Calculated properties

Formula & Space group & Case & Theory & Result \\
\hline
AlBiO$_6$W & P31c, No. 159 & - & r2SCAN & elastic shear modulus 60 GPa; Young modulus 147 GPa \\
Ti7Al13 & P4/mmm & (115) surface & r2SCAN & surface formation energy 1.4 J m⁻² \\
B$_2$Mo$_2$Ta & P4/mbm, No. 127 & - & LDA & volume 11 Å^3/atom \\
La3CoC4 & C2/m & - & r²SCAN+rVV10 & net magnetization 0.0 Bohr magnetons per atom \\